Crystal	Space group	System	Functional	Result	expt.
tetragonal PdMgSrSi2(100) surface	I-4m2	film 8.5 angstroms in thickness	DFT-PBEsol	specific surface energy 1.13 J m-2	-
tetragonal NiFe2W	P4/mmm	Mn_Fe, substituted fraction x = 1/16	DFT-r2SCAN	substitution energy -0.28 eV	-
tetragonal Ga3CuGd(100) surface	I4mm	film 6.1 angstroms in thickness	DFT-r2SCAN	theoretical bandgap 0.00 eV	-
tetragonal Al3CuPt4Sr2	P-4m2	-	BLYP	electronic DOS in a window of about ±0.4 eV centered on the Fermi energy 0.441 states/eV per atom	-
monoclinic ordered CdGeAs0.75P1.25	Cm	-	DFT-PBEsol	mean atomic volume 23.8 Å^3/atom	-
orthorhombic silver aluminum disulfide (AgAlS2)	Pna21	(100) facet, film 16.4 angstroms in thickness	DFT-HSE06	specific surface energy 0.49 J m-2	-
tetragonal InSrBa2	P4mm	Ca_Ba (12-fold site), substituted fraction x = 1/16	DFT-PBEsol	substitution energy 0.02 eV	-
Pd2Te	I4/mmm	-	PBEsol+DMFT	maximum long-time d-shell magnetic moment in the paramagnetic phase 0.014 Bohr magnetons; largest instantaneous d-electron local moment 0.670 Bohr magnetons; quasi-particle mass in units of the bare band mass 1.036	-
monoclinic NiRu5Nb4	C2/m	-	DFT-PBEsol	mean atomic volume 14.8 Å^3/atom	-
V2MoB4	Immm	-	OFR2	electronic DOS in a window of about ±0.2 eV centered on the Fermi energy 0.398 states/eV per atom	-
orthorhombic Ni5Rh2Cr	Pbam	-	r2SCAN+rVV10	electronic DOS in a window of about ±0.4 eV centered on the Fermi energy 1.391 states/eV per atom	-
SbAsO3	-	neutral As-on-Sb antisite in a sheet, 30-atom cell, from the pure elements	DFT-r2SCAN	defect formation enthalpy ΔHf 0.40 eV	-
ordered InTe0.25Se0.375S0.375	-	nanosheet	DFT-HSE06	theoretical largest spacing between adjacent energy levels near the Fermi level 1.965 eV; theoretical HOMO-LUMO energy gap ΔEHL 1.965 eV	-
hexagonal cesium bromide (CsBr)	P63/mmc	(11-20) facet, film 12.4 angstroms in thickness	HSE12	theoretical smallest direct gap 4.984 eV	bulk CsBr (CsCl type, Pm-3m): band gap = 7.3 eV (mostly low-temperature values)
tetragonal TaNaN2(110) surface	I-42d	film 11.3 angstroms in thickness	DFT-HSE06	valence band maximum below the vacuum level 4.36 eV	-
tetragonal ordered Ba0.5Ca0.5(100) surface	P4/nmm	film 9.3 angstroms in thickness	DFT-HSE06	theoretical bandgap 0.00 eV	-